First-principles data

LAK on r²SCAN geometries run on non-crystalline In-Zn oxide of metal composition In:Zn = 2:1, In atom (bonded to 5 O; to 6 O without the defect; 2.44 Å from the defect) at an O vacancy holding one H (charge +1; as H on metal; the missing O was bonded to 4 In; nearest metals In at 1.9 Å, In at 2.1 Å, In at 2.4 Å, In at 2.6 Å and In at 3.3 Å) (remark: such values missed their lab check, which had only other elements; a learned potential made the glass) finished: C_Q(¹¹⁵In) = 257 MHz
r²SCAN with semicore states run on non-crystalline In-Ga oxide of metal composition In:Ga = 3:1, In atom (bonded to 5 O at 2.05 to 2.46 Å), pristine structure from quench run 6 (remark: such values missed their lab check, which had only other elements; a learned potential made the glass; the sign means little, as η is near 1) finished: C_Q(¹¹⁵In) = -98 MHz